DFT results

tetragonal ScYN₂ (space group P4/mmm, No. 123) / PBEsol / cell volume per atom: 12.8 A^3/atom
rhombohedral Fe₅Ni(11-20) surface (space group R-3m, No. 166), 3.9-Å-thick slab / MEAM (force field) / surface formation energy: 1.44 J/m²
monoclinic TaNbN₂ (space group C2, No. 5) / PBEsol / cell volume per atom: 10.7 A^3/atom
monoclinic Si₃C₂Ge (space group C2, No. 5) / PBE / length of lattice vector a: 10.73 Å / b: 4.771 Å / lattice parameter c: 6.796 Å
cubic Rh₂P (dirhodium phosphide) (space group Fm-3m, No. 225) / PBE / density of states N(E) averaged over approximately EF ± 0.4 eV: 0.355 states/eV per atom
hexagonal Hg₃AsSe₃SI (space group P6₃mc, No. 186), sheet, 3 monolayers / r2SCAN+D3(BJ) / cleavage energy: 0.43 J/m²
monoclinic BiSbTe₃ (space group P2₁/m, No. 11), sheet, 2 monolayers / HSE06@PBE / valence band maximum below the vacuum level: 5.07 eV
BiSbSe2Te (space group R3m) / optB86b-vdW (remark: doubtful: it includes the strain energy of another functional's geometry) / E_f: -0.25 eV per atom
monoclinic SnCSi₁₀ (space group Cm, No. 8) / PBE / cell volume per atom: 19.5 A^3/atom
hexagonal TaMo₃Se₈ (space group P-6m2, No. 187), neutral Se vacancy (site 3 of 4), 36-atom simulation cell, with respect to the elemental phases / LDA (remark: doubtful: it includes the strain energy of another functional's geometry) / ΔEf: 3.34 eV
hexagonal Cs₆ZnSe₄ (space group P6₃mc, No. 186) / PET-OMat-S (machine-learned potential) / E_f: -1.06 eV per atom
orthorhombic iridium monosilicide / PBE / density of states N(E) averaged over approximately EF ± 0.2 eV: 0.396 states/eV per atom
monoclinic PtNi₃Si₄ (space group Pm, No. 6), Pd at the Ni position (site 3 of 3), 8.33% Pd doping / r2SCAN+SOC / density of states N(E) averaged over approximately EF ± 0.4 eV: 0.291 states/eV per atom
trigonal W₃MoS₆Se₂ (space group P3m1, No. 156), neutral W vacancy (site 2 of 3), 36-atom simulation cell, with respect to the elemental phases / PET-MAD-S 1.6 (machine-learned potential) (remark: doubtful: it includes the strain energy of another functional's geometry) / ΔEf: 4.57 eV
trigonal InGa₃Te₄ (space group P3m1, No. 156), (0001) biaxial strain, ε∥ = +2% / PBE+D3(BJ) / length of lattice vector a: 4.216 Å / lattice parameter c: 16.50 Å
rhombohedral TaTiSi₂(11-20) surface (space group R-3m, No. 166), 5.4-Å-thick slab / PBEsol / surface formation energy: 2.13 J/m²